At the one-shot HSE06 on r²SCAN+rVV10 orbitals and geometries level, a Pbcn ZrO₂ (011) slab in vacuum (8 cation layers) (bare slab, Miller indices for a 5.0 × 5.6 × 5.2 Å cell) (remark: not checked against measurements; the Pbcn crystal isn't quite a minimum; it may have no barrier to the lower form; only metastable; the k-mesh can miss a band edge) shows an EA (bulk band edge, mean of both faces) of 0.79 eV.